Simulation summary

double perovskite strontium magnesium tungstate in I4/m, strontium on the magnesium site (Sr<sub>Mg</sub>) by r2SCAN with HSE06 band edges -> zero-phonon line (ZPL) for electron capture at q = +1 3.43 eV, Franck-Condon shift d<sub>FC</sub> for capture of an electron by a center of charge +1 1.50 eV, ⟨ħω⟩ (e⁻ capture, initial q = +1) 56 meV, lower bound on the electron–phonon coupling strength (Huang–Rhys S) for electron capture at defect charge +1 26.9, classical barrier height E<sub>b</sub> for radiationless electron capture at defect charge +1 0.62 eV, luminescence peak if a centre of charge +1 captures an electron radiatively 1.92 eV